First-principles data

formula; symmetry; case; method; mean electron effective mass [m_e]
C₃₀H₁₈; P2₁/c; at 2 GPa; MS1; 1.84